PET-OMat-S (machine-learned potential) predicts that Nb6AlIr (Pm-3) has a shear sound speed (polycrystalline) of 2.911 km s⁻¹ and an elastic-constant Debye temperature T_D of 373.2 K.
PBE predicts that InGa2AlSb4 (Pm) has a V/N of 31.7 Å³/atom.